Simulation summary

Crystal  Symmetry  System  Functional  Result
In2ScYN4  R-3m  [11-20] axis strained by -4.5%, remaining dimensions unchanged  r2SCAN meta-GGA  lowest optical phonon at the zone centre (negative if imaginary) 89.30 cm⁻¹; mean electronic relative permittivity 7.830; long-wavelength refractive index (mean over directions) 2.798
InGaSSe  P-6m2  -  PET-MAD-S 1.6+D3(BJ) (machine-learned potential)  lowest optical phonon at the zone centre (negative if imaginary) 22.02 cm⁻¹
rutile hafnium oxide  -  -  MACE-MPA-0 (machine-learned potential)  lowest optical phonon at the zone centre (negative if imaginary) 96.40 cm⁻¹
ordered In0.5Ga0.5Te  P4/mmm  -  DFT (PBEsol)  lowest optical phonon at the zone centre (negative if imaginary) 35.37 cm⁻¹
ordered AlP0.25As0.75  Amm2  -  MACE-MPA-0 (machine-learned potential)  lowest optical phonon at the zone centre (negative if imaginary) 81.00 cm⁻¹
ordered Ga0.5Al0.5N  R3m  -  PET-MAD-S 1.6 (machine-learned potential)  lowest optical phonon at the zone centre (negative if imaginary) 186.3 cm⁻¹
barium aluminum niobate  Fm-3m  -  SevenNet-0 (machine-learned potential)  lowest optical phonon at the zone centre (negative if imaginary) 124.9 cm⁻¹
Ba2CsAsCl2  P-6m2  -  MACE-MPA-0 (machine-learned potential)  lowest optical phonon at the zone centre (negative if imaginary) 32.74 cm⁻¹
hafnium disulfide  P21/c  -  PET-MAD-S 1.6 (machine-learned potential)  lowest optical phonon at the zone centre (negative if imaginary) 62.98 cm⁻¹
GdOBr  P4/nmm  -1% biaxial strain in the (001) plane  PBE+D3(BJ)  lowest optical phonon at the zone centre (negative if imaginary) 80.75 cm⁻¹
ZnSnTe2  R-3m  -  PET-OMAD-S (machine-learned potential)  lowest optical phonon at the zone centre (negative if imaginary) 46.37 cm⁻¹
SnZrBa2O6  P4/mmm  -  revPBE  lowest optical phonon at the zone centre (negative if imaginary) 83.03 cm⁻¹